As in place of one W atom 3.1 Å below the W(100) surface | BEEF-vdW on rescaled rev-vdW-DF2 geometries (remark: the same calculation in rev-vdW-DF2 missed its lab check on pure metals) | substitutional incorporation energy (As source: gaseous AsH3 minus 3/2 H2, W sink: crystalline W): 0.95 eV | impurity segregation energy, E(this site) − E(same site type 4.6 Å deep): -0.55 eV